Calculated properties

[r2SCAN+U shifted to the HSE06 gap] TlFeMo2O8 (P-3m1): direct absorption edge (α = 1 μm⁻¹) = 3.75 eV, calculated absorption threshold measured from the band-gap energy = 0.18 eV, direct absorption edge (α = 10 μm⁻¹) = 3.88 eV, direct absorption coefficient at 589 nm = 0.00 per μm, maximum theoretical PV efficiency for a 0.5-micrometer-thick absorber (direct absorption only) = 0.6 %
[r2SCAN] Ba2SrCaCu (P4/mmm, tetragonal): E_f = 0.03 eV/atom
[r2SCAN] TiTaIn2 (P4/mmm, tetragonal): spectral reflectance R(λ) at 450 nm = 46 %, spectral reflectance R(λ) at 550 nm = 48 %, spectral reflectance R(λ) at 633 nm = 50 %, spectral reflectance R(λ) at 650 nm = 51 %
[r2SCAN] ErPt2Sn (P63/mmc): average volume of erbium atoms by Bader partitioning = 14.8 Å³, average volume of platinum atoms by Bader partitioning = 22.9 Å³, average volume of tin atoms by Bader partitioning = 18.7 Å³
[r2SCAN] Ba3MgTaNbO9 (P3m1): number of electrons in occupied 2p states per O atom = 5.1, occupied O 2p band centre relative to the VBM = -1.85 eV
[r2SCAN] Ba4SnSb (I4_1/amd, tetragonal): volume = 48.2 A^3/atom
[r2SCAN] ZrCuGe2 (P4/nmm): average Bader charge of Zr = 1.53 e, average Bader charge of Cu = -0.17 e, average Bader charge of Ge = -0.68 e
[r2SCAN+U+rVV10] Ge3VCl9 (Cc, monoclinic): shortest V–Cl distance = 2.23 Å, shortest Ge–Cl distance = 2.31 Å